Calculated properties

* CdGa₄As₄Se (R3m, #160): DFT-r2SCAN elastic stiffness C11 125 GPa, elastic stiffness C12 39.0 GPa, elastic stiffness C13 34.1 GPa, elastic stiffness C33 143 GPa, elastic stiffness C44 31.8 GPa, elastic stiffness C14 -10.2 GPa
* Li4Al3Ge3O12I (P-43n): DFT-r2SCAN elastic stiffness C11 83.6 GPa, elastic stiffness C12 44.1 GPa, elastic stiffness C44 40.1 GPa
* Sr₃LaP₃ (P2₁3, #198): r2SCAN+rVV10 and r2SCAN elastic stiffness C11 102 GPa, elastic stiffness C12 21.0 GPa, elastic stiffness C44 23.9 GPa
* CuCrS2 (R3m): r2SCAN and PBEsol+U elastic stiffness C11 158 GPa, elastic stiffness C12 56.7 GPa, elastic stiffness C13 69.0 GPa, elastic stiffness C33 220 GPa, elastic stiffness C44 39.1 GPa, elastic stiffness C14 -6.6 GPa
* Zr₂FeNiSb₂ (R3m, #160): DFT-r2SCAN elastic stiffness C11 244 GPa, elastic stiffness C12 83.3 GPa, elastic stiffness C13 91.6 GPa, elastic stiffness C33 235 GPa, elastic stiffness C44 90.0 GPa, elastic stiffness C14 15.1 GPa
* defect chalcopyrite cadmium indium telluride (I4̄, #82): r2SCAN+rVV10 and r2SCAN elastic stiffness C16 0.2 GPa
* HgBeSe₂ (P4̄m2, #115): DFT-r2SCAN elastic stiffness C11 101 GPa, elastic stiffness C12 30.3 GPa, elastic stiffness C13 52.3 GPa, elastic stiffness C33 98.6 GPa, elastic stiffness C44 32.3 GPa, elastic stiffness C66 17.3 GPa
* tellurium trioxide (P6₃22, #182): DFT-r2SCAN elastic stiffness C11 264 GPa, elastic stiffness C12 86.9 GPa, elastic stiffness C13 104 GPa, elastic stiffness C33 349 GPa, elastic stiffness C44 166 GPa